Computed values

Calculations on Pmc2_1 AlGaN2(010) [wurtzite (10-10)] grown on I-42d AgGaSe2(103) with r2SCAN+rVV10 with HSE06 band edges yield a VBO (film relative to the substrate) of -0.99 eV and a CBO (film relative to the substrate) of 2.01 eV.